First-principles data

crystal & case & theory & remark & reaction energy (each species adsorbed separately) [eV] \\
\hline
the reaction Ru(cod)(CO)2* → Ru(CO)2* + cod* on Ru(0001) & cod: 1,5-cyclooctadiene & r2SCAN+rVV10//rev-vdW-DF2 & this method puts whole depositions too far uphill & -0.22 \\
MoO$_2$Br$_2$_ads + AlH$_3$_ads → AlH$_3$Br_ads + MoO$_2$Br_ads over Mo(110) & - & optB88-vdW//rev-vdW-DF2 & this method puts whole depositions too far uphill; a bond is so stretched that an adsorbate may be little more than its pieces & 0.12 \\